Computed values

- Ni₃In₄ (space group C2/m): r2SCAN colour CIELAB (L*) 76, colour CIELAB (a*) 6, colour CIELAB (b*) 0.00, colour CIELAB (C*) 6
- Ni₆Ga₂H (space group Fm3̄m): r2SCAN colour CIELAB (L*) 87, colour CIELAB (a*) -4, colour CIELAB (b*) 8, colour CIELAB (C*) 9
- La2Ag3AuGa4 (space group P-4m2): r2SCAN colour CIELAB (L*) 80, colour CIELAB (a*) -1, colour CIELAB (b*) 11, colour CIELAB (C*) 11
- Nb₄GeB₂As (space group P6̄m2): r2SCAN colour CIELAB (L*) 74, colour CIELAB (a*) 3, colour CIELAB (b*) 2, colour CIELAB (C*) 4
- ScRe₂O₆ (space group P2₁/c): r2SCAN colour CIELAB (L*) 55, colour CIELAB (a*) 26, colour CIELAB (b*) 16, colour CIELAB (C*) 30
- Zr₃Si (space group I4/mmm): r2SCAN colour CIELAB (L*) 78, colour CIELAB (a*) 1, colour CIELAB (b*) 4, colour CIELAB (C*) 4
- Zr₂PtP (space group P2₁/m): r2SCAN colour CIELAB (L*) 72, colour CIELAB (a*) 0.00, colour CIELAB (b*) 1, colour CIELAB (C*) 1
- SrAg₆P₂ (space group P4/mmm): r2SCAN colour CIELAB (L*) 72, colour CIELAB (a*) -2, colour CIELAB (b*) 2, colour CIELAB (C*) 3
- CePrN2 (space group R-3m): r2SCAN colour CIELAB (L*) 58, colour CIELAB (a*) 14, colour CIELAB (b*) 2, colour CIELAB (C*) 14
- Y₆InSe₃S₂ (space group C2/m): r2SCAN colour CIELAB (L*) 69, colour CIELAB (a*) 4, colour CIELAB (b*) 10, colour CIELAB (C*) 11
- La₂AgSi (space group Amm2): r2SCAN colour CIELAB (L*) 76, colour CIELAB (a*) 1, colour CIELAB (b*) 3, colour CIELAB (C*) 3
- LaPt₂GaSi (space group P4/nmm): r2SCAN colour CIELAB (L*) 74, colour CIELAB (a*) 4, colour CIELAB (b*) 3, colour CIELAB (C*) 5